Calculated properties

Task: estimate the r2SCAN+rVV10 result for the ligand transfer F* + BCl3 → Cl* + BFCl2, which hands Cl to a top Cd atom (originally bonded to 7 F) on CdF2 (111) surface (in-plane supercell area: 1.50 nm2).
Answer: d_Cl-Cd (new bond, product) 2.66 Å